Simulation summary

We ran r2SCAN+rVV10 on the etch step *WOCl + *Cl → WOCl2(g) (the W is an adatom, and takes Cl from the terrace) on W(110) with 5.3 Cl per nm² on its terrace (1.13 nm² cell) and found that its Bader charge of the reacting Cl atom at the transition state is -0.61 e.